Calculated properties

Formula & Space group & Theory & Softest optical mode frequency at q = 0 (negative if unstable) [cm^-1] \\
\hline
Cu2PbZrTe4 & Pm & PET-OMat-S (machine-learned potential) & 38.34 \\
ordered AlAs$_{0.75}$Sb$_{0.25}$ & Pmm2 & DFT (PBE) & 67.74 \\